First-principles data

* antimony at the Σ5 (210)[001] symmetric tilt grain boundary in bcc molybdenum, replacing Mo at the most compressed boundary site, coverage of one solute atom per 0.89 nm²: r2SCAN (remark: this method missed its lab check) dopant or impurity segregation energy, bulk Mo substitutional site as zero (negative if trapped) -0.17 eV
* amorphous form of Ga₂O₃, Ga atom (bonded to 5 O; to 4 O without the defect; 3.79 Å from the defect) at an O vacancy with one H 3.0 Å away (charge -1; as H on metal; the missing O was bonded to 3 Ga; the metals nearest to the vacant site are Ga at 1.5 Å, Ga at 1.8 Å, Ga at 2.3 Å, Ga at 3.2 Å and Ga at 3.5 Å): HSE06 on r²SCAN geometries (remark: such values missed their lab check; a learned potential made the glass; metals trap two of the electrons) ⁷¹Ga C_Q 16.7 MHz
* N diffusion along the coincidence interface of Mo(110) with Ti-terminated TiN(111), coincidence-site match of 14:13 surface cells, θ = 0.8°, TiN strain 0.2%, -2.7%: RPBE (remark: the same calculation in r2SCAN missed its lab check; an idealized interface) substitutional N energy relative to the most stable N site there 2.44 eV, energy of N in the interstitial position above its ground-state configuration there 0.00 eV
* rutile TiO2 with 1 Dy for Ti and 1 F for O in 16 formula units, lowest arrangement found, stress-free, space group Cm, the ideal rutile cell's axes a ≤ b: PBEsol on r²SCAN+rVV10 geometries (remark: not checked against measurements; the rutile cell can't hold a distortion that may lower it) average titanium Born charge along a 5.91 e, avg. Ti Born effective charge (BEC, bb component) 5.88 e, site-averaged BEC of Ti along c 7.23 e, average dysprosium Born charge along a 4.27 e, avg. Dy Born effective charge (BEC, bb component) 4.18 e, site-averaged BEC of Dy along c 5.06 e
* free-standing (111) slab of polar orthorhombic (Pca21) ZrO₂ with 5 cation layers, 46 Å² surface cell with 1 O chemisorbed on each side in a peroxide configuration, polar along [001]: r²SCAN on r²SCAN+rVV10 geometries (remark: not checked against measurements; includes the effect of the field from its faces' net charge; it may have no barrier to the lower form; only metastable) energy change on O₂ uptake by the bare film to form peroxide, per oxygen atom added (negative if favored) 0.196 eV
* SiF₃-NHSiH₃ + HF reaction in water (Si–N bond breaking, silicon nitride cluster model), 4 additional explicit H₂O, etchant at 1 mol L⁻¹, associative reaction path: PBE0-D3(BJ)/SMD//B3LYP-D4 (remark: this method missed its lab check) ΔGRC relative to isolated reactants (T = 25 °C) 27.5 kJ mol⁻¹, ΔG at 25 °C from the separated reactants to the first transition state (Si–F bond formation with hydrogen transfer) 33.3 kJ mol⁻¹, ΔG of the first intermediate (adduct) vs. separated reactants at 25 °C -4.5 kJ mol⁻¹, ΔG of TS2 vs. separated reactants (H transfer, 25 °C) -2.0 kJ mol⁻¹, Gibbs free energy change from the separated reactants to the second intermediate, an adduct, at 25 °C -14.9 kJ mol⁻¹, ΔG(TS3, Si–O formation) vs. separated reactants at 25 °C 1.4 kJ mol⁻¹
* the transition state of the gas-phase protolysis TiHCpCl2 + H2 → TiH2CpCl + HCl, singlet path: ωB97X-D3(BJ) length of the forming H–Cl bond 1.31 angstrom, Mayer's bond order for the nascent hydrogen-chlorine bond 0.88
* cubic GaAs, Ga antisite on the As site (Ga_As), total magnetization (μB): 1 for q = -1, 0 for q = -2: DD-r²SCAN (remark: such values missed their lab check) PL FWHM (0 K, electron capture, initial charge -1) 0.16 eV, luminescence band width at 0 K for capture of a hole by the defect with charge -2 0.12 eV
* ordered Hf₀.₅Zr₀.₅O₂ (P1̄), substitutional Re impurity at the Hf site (Re_Hf), atomically ordered alloy: HSE06 (remark: spin-orbit coupling matters here, and is left out; less sure for a partly filled d or f shell; the host's gap may be too narrow) (1-/0) defect level above the top of the valence band 4.62 eV, (1-/0) defect level below the bottom of the conduction band 0.83 eV, (3-/1-) defect level above the top of the valence band 5.03 eV, (3-/1-) defect level below the bottom of the conduction band 0.42 eV
* reaction C2* → 2 C* on Al/Co-terminated CoAl(110) precovered with 3.3 I per nm², surface cell area 0.91 nm²: harmonic transition-state theory on optB88-vdW//rev-vdW-DF2 (remark: the same calculation in rev-vdW-DF2 missed its lab check on clean surfaces' barriers; the barrier may be too high, as the path starts above the reactants' lowest state; the saddle has no imaginary mode on a rigid slab; the surface itself rearranges) log10(kf/s⁻¹) at 200 °C -8.1, log10(kf/s⁻¹) at 300 °C -4.4, log10(kf/s⁻¹) at 400 °C -1.9, log10 of the reverse rate constant in s⁻¹ at 300 °C, per site at unit coverages -4.4
* Ge(111) with a monolayer of H (one on each outermost Ge atom), etch step (*Ge)3Ge(OH) + H2O(g) + NH3(g) → (*Ge)2Ge(OH)2 + *GeH + NH3(g) (H2O breaking the Ge-Ge back bond, with NH3 as the proton's relay), 1.25 nm² surface cell: transition-state theory on HSE06-D3(BJ)//r²SCAN+rVV10 (remark: r2SCAN+rVV10 missed its lab check on barriers) log10(k/s⁻¹) for barrier crossing from the adsorbed state at 25 °C -31.5, log10(k/s⁻¹) for barrier crossing from the adsorbed state at 250 °C -13.2, log10(k/s⁻¹) for barrier crossing from the adsorbed state at 600 °C -3.4
* (0001)-oriented α-Al₂O₃ with a hydroxylated surface, 15.3 bridge-bonded OH per nm², reaction O-H* + Ni(acac)2 → O-Ni(acac)* + Hacac (first ligand exchange), 1.37 nm² surface cell: RPBE//r²SCAN+rVV10 (remark: r2SCAN+rVV10 missed its lab check on barriers; a spin crossing wasn't calculated; a structure isn't fully relaxed) activation barrier relative to the adsorbed state 1.63 eV, Ea,overall incl. desorption (largest energy increase from any state to a later one) 2.18 eV
* isolated Ta adatom on clean β-Si₃N₄(0001): transition-state theory on r²SCAN+rVV10 (remark: this method missed its lab check on barriers; the surface is metastable, as it has a lower form) rate constant k_hop(25 °C) per path, easiest direction 7.1e-42 s⁻¹, rate constant k_hop(100 °C) per path, easiest direction 4.6e-31 s⁻¹, rate constant k_hop(250 °C) per path, easiest direction 9.5e-19 s⁻¹, rate constant k_hop(400 °C) per path, easiest direction 6.4e-12 s⁻¹
* amorphous In-Ga oxide (In:Ga = 1:1), O atom (bonded to 2 In and 1 Ga; 3.34 Å from the defect) at interstitial H (charge +1; as a hydroxyl; nearest metals In at 2.7 Å, In at 2.7 Å, In at 2.8 Å, Ga at 3.0 Å and Ga at 3.4 Å): r2SCAN (remark: not checked against measurements; a learned potential made the glass; without the cell's charged background, about 0.2 eV higher per unit of positive charge; with the core hole its sign may differ) O 1s binding energy shift in the initial-state approximation, relative to the O mean in the pristine film -0.04 eV, O 1s BE shift (initial state only, same atom, defective minus pristine) 0.12 eV
* HfO2 (Pca21), La on Hf's site next to a vacancy of O, in its lowest form at each charge: r2SCAN (remark: not checked against measurements) Ω_rel at q = 0 8.8 Å3
* monolayer of NbOCl₂ isostructural with NbOI₂, εxx = εyy = -2%, geometry optimized from a polar structure: PBEsol (remark: the same calculation in r2SCAN+rVV10 missed its lab check; it has no polar well) metal off-centering along the M–O chain direction 0.001 angstrom
* C dangling bond (backed by three Si, a C adatom over a second-layer C) with added F near the interface of nitrided SiO2 on the polar faces of 4H-SiC, 0.4 Å into the amorphous SiO₂ from interface 1, the Si face, (0001), of 4H-SiC against nitrided SiO₂: r2SCAN (remark: one site in one model; one charge is only metastable; a lower structure may be missing; the same calculation in HSE06 missed its lab check) thermodynamic transition level ε(+2/0) relative to the 4H-SiC valence band maximum -0.50 eV, thermodynamic transition level ε(+1/0) relative to the 4H-SiC valence band maximum -1.73 eV
* In-Zn-O in the amorphous phase (In:Zn at. ratio 1:1), O atom (neighbours In at 2.10 Å (which has 6 O), In at 2.14 Å (5 O), In at 2.15 Å (6 O); 2.86 Å from the defect) at interstitial H (charge -1; as H on metal; nearest metals Zn at 1.6 Å, In at 1.9 Å, Zn at 2.2 Å, In at 3.2 Å and In at 3.2 Å): HSE06 ΔSCF on r²SCAN geometries (remark: not checked against measurements; a learned potential made the glass; usually not the lowest form at this charge; without the cell's charged background, about 0.2 eV higher per unit of positive charge) O 1s core-level binding energy shift relative to the O average in the defect-free film -0.39 eV
* zinc-doped AlP (F-43m) with a dopant concentration of 7.6×10²⁰ atoms/cm³ (3.12% of the aluminum replaced), periodically doped with neutral impurities, r2SCAN cell parameters from before doping, excluding SOC: LAK on r²SCAN geometries (remark: the same calculation in HSE06 missed its lab check) Drude effective mass for an equal density of holes in the rigid bands of the undoped host 0.671 mₑ, unscreened plasmon energy of the undoped host at matched hole density in the rigid-band approximation (RBA) 1.25 eV
* Ir self-diffusion along the coincidence interface of Ir(111) with Ta-terminated WC-type TaN(0001), coincidence-site match of 16:13 surface cells, θ = 13.9°, TaN strain 2.7%, 2.7%: r2SCAN (remark: this method missed its lab check; an idealized interface) Ir monovacancy formation energy 1.12 eV, E_f(Ir_i) 4.15 eV
* amorphous In-Ga-Zn-O (In:Ga:Zn = 1:3:2), O atom (bonded to 3 Ga; 2.89 Å from the defect) at interstitial H (charge +1; as a hydroxyl; nearest metals Ga at 2.4 Å, Zn at 2.6 Å, Ga at 2.7 Å, Ga at 2.9 Å and Zn at 3.0 Å): r2SCAN (remark: not checked against measurements; a learned potential made the glass; without the cell's charged background, about 0.2 eV higher per unit of positive charge; with the core hole its sign may differ) O 1s binding energy shift in the initial-state approximation, relative to the O mean in the pristine film 1.09 eV, O 1s BE shift (initial state only, same atom, defective minus pristine) 0.09 eV
* bare NiAl(110), ordered monolayer of the phosphonic acid C4H11O3P (R-PO(OH)2 → RPO3H* + ½ H2, R = butyl), 4.33 molecules per nm², 1 per cell: rev-vdW-DF2 number of gauche defects in the chains 0 per cell, average number of molecule–surface bonds 2 per molecule, mean bond length between adsorbate O and surface Al 1.90 angstrom
* bare Ir(111), ordered monolayer of the phosphonic acid C8H19O3P (R-PO(OH)2 → RPO3* + H2, R = octyl), 5.24 molecules per nm², 1 per cell: rev-vdW-DF2 (remark: not checked against measurements; a thicker slab probably binds a little more strongly) monolayer formation energy per molecule from the uncoated substrate and the vapor (negative values favorable) -1.48 eV, area-normalized reaction energy with respect to the uncoated substrate and the vapor (negative values favorable) -7.7 eV/nm²
* aqueous Si-N scission of Si(NHSiH₃)₂(NH₂)-NH₂ (SiN cluster model) by 2 HF, associative mechanism, 3 additional explicit waters, preformed etchant complex at 1 mol/L: ωB97M-V/C-PCM//B3LYP-D4 (remark: this method missed its lab check) ΔGPC relative to isolated reactants (T = 25 °C) -96.8 kJ mol⁻¹